DFT-r2SCAN predicts that Rh3Ta4O12 (Immm) has a bulk modulus of 251 GPa. r2SCAN+rVV10 gives SrLa3Sb2 (P4/nmm) a bulk modulus of 46 GPa. DFT-r2SCAN gives CsSc3O5 (P21/m) a bulk modulus of 81 GPa. r2SCAN+rVV10 gives Tl11AgSr12Br24Cl12 (Cm) a bulk modulus of 24 GPa. DFT-r2SCAN predicts that YPd (Pnma) has a bulk modulus of 89 GPa. DFT-r2SCAN predicts that BaSmAlO4 (P212121) has a bulk modulus of 121 GPa. DFT-r2SCAN predicts that LaTaO4 (P2_1) has a bulk modulus of 151 GPa. r2SCAN+rVV10 predicts that Ba2TaAs3 (Pnma) has a bulk modulus of 42 GPa. DFT-r2SCAN gives CaPd4Al (I4/mmm) a bulk modulus of 120 GPa. r2SCAN+U predicts that Ni5Rh2O8 (P-1) has a bulk modulus of 186 GPa. r2SCAN+U predicts that LiMnFeO4 (P4_122) has a bulk modulus of 136 GPa. DFT-PBEsol gives Sn2WO5 (C2/m) a bulk modulus of 32 GPa. DFT-r2SCAN gives La4Sc4PS10Cl (P1) a bulk modulus of 75 GPa. DFT-PBEsol predicts that corundum-type Ti2O3 has a bulk modulus of 232 GPa. Experiment gives Ti2O3 (R-3c) a bulk modulus of 206.44 GPa (α-Al2O3 type, 296 K, isothermal, Hill average of single-crystal constants, ultrasonic pulse). DFT-r2SCAN gives Pd5AuPb2 (P4/mmm) a bulk modulus of 136 GPa. DFT-r2SCAN gives ordered Ga0.2Al0.8P (P2_1) a bulk modulus of 90 GPa.